| compound | space group | system | functional | remark | energy ħω_pl of the lowest plasma resonance (highest-conductivity or mean polarisation) [eV] |
|---|---|---|---|---|---|
| YCu2Si2 | I4/mmm | - | r2SCAN+rVV10, for the best-conducting or the mean polarisation | above a zero of ε1 at 1.15 eV that is too damped to count | 16.65 |
| MnFeCo6 | Amm2, no. 38 | - | r2SCAN, for the best-conducting or the mean polarisation | above a zero of ε1 at 7.46 eV that is too damped to count | 15.51 |
| Ta3Te2 | I4/mmm, no. 139 | - | r2SCAN, for the best-conducting or the mean polarisation | above a zero of ε1 at 0.98 eV that is too damped to count | 20.24 |
| Hf2Ti3C4 | C2/m, no. 12 | - | r2SCAN, for the best-conducting or the mean polarisation | above a zero of ε1 at 0.75 eV that is too damped to count | 21.18 |
| Hf4Al2CN | P-3m1 | - | r2SCAN, for the best-conducting or the mean polarisation | above a zero of ε1 at 1.15 eV that is too damped to count | 17.34 |
| Sc8InS4 | I4/m, no. 87 | - | r2SCAN, for the best-conducting or the mean polarisation | above a zero of ε1 at 0.41 eV that is too damped to count | 16.70 |
| Sr4LaTe5 | I4/m, no. 87 | - | r2SCAN+rVV10, for the best-conducting or the mean polarisation | above a zero of ε1 at 0.91 eV that is too damped to count | 10.27 |
| delta-NiIn | Pm-3m | - | r2SCAN, for the best-conducting or the mean polarisation | above a zero of ε1 at 1.66 eV that is too damped to count | 12.26 |
| LiRuIn2 | Fm-3m, no. 225 | - | r2SCAN, for the best-conducting or the mean polarisation | above a zero of ε1 at 3.08 eV that is too damped to count | 11.67 |
| Ba4SI3 | R-3m, no. 166 | - | r2SCAN+rVV10, for the best-conducting or the mean polarisation | - | 2.34 |
| BaPdGa | Pnma, no. 62 | - | r2SCAN, for the best-conducting or the mean polarisation | above a zero of ε1 at 6.18 eV that is too damped to count | 10.14 |
| HfCu | P4/nmm | - | r2SCAN, for the best-conducting or the mean polarisation | above a zero of ε1 at 1.20 eV that is too damped to count | 13.25 |
| ErMnSi | Pnma | - | r2SCAN, for the best-conducting or the mean polarisation | above a zero of ε1 at 0.64 eV that is too damped to count | 16.25 |
| Sc3Hf2N4 | P-3m1, no. 164 | - | r2SCAN, for the best-conducting or the mean polarisation | above a zero of ε1 at 0.43 eV that is too damped to count | 14.50 |
| Pr2Tb3Ga4 | Pnma | wavelength: 633, thickness: 10 | r2SCAN+rVV10, for the best-conducting or the mean polarisation | above a zero of ε1 at 0.29 eV that is too damped to count | 13.20 |
| ordered Ta0.25Nb0.75Te2 | P-6m2, no. 187 | - | r2SCAN, for the best-conducting or the mean polarisation | above a zero of ε1 at 0.83 eV that is too damped to count | 18.85 |
| BiReO4 | Cmcm, no. 63 | - | r2SCAN, for the best-conducting or the mean polarisation | - | 2.02 |
| Y3Ge3Si2 | Fdd2, no. 43 | - | r2SCAN, for the best-conducting or the mean polarisation | above a zero of ε1 at 0.93 eV that is too damped to count | 15.89 |
| Sc5Sn3 | P6_3/mcm, no. 193 | - | r2SCAN, for the best-conducting or the mean polarisation | above a zero of ε1 at 0.32 eV that is too damped to count | 14.36 |
| HfTaNi6 | P-6m2, no. 187 | wavelength: 1240, thickness: 10 | r2SCAN, for the best-conducting or the mean polarisation | above a zero of ε1 at 0.73 eV that is too damped to count | 10.71 |
| L21 Co2MnAl | - | - | r2SCAN, for the best-conducting or the mean polarisation | above a zero of ε1 at 0.84 eV that is too damped to count | 16.97 |
| In4Bi3As | Pm-3m | - | r2SCAN+rVV10, for the best-conducting or the mean polarisation | above a zero of ε1 at 1.23 eV that is too damped to count | 13.48 |
| Ca2RuGe2 | C2/m, no. 12 | - | r2SCAN+rVV10, for the best-conducting or the mean polarisation | above a zero of ε1 at 1.14 eV that is too damped to count | 15.12 |
| Fe3Co | P4/mmm | - | r2SCAN, for the best-conducting or the mean polarisation | above a zero of ε1 at 2.10 eV that is too damped to count | 7.06 |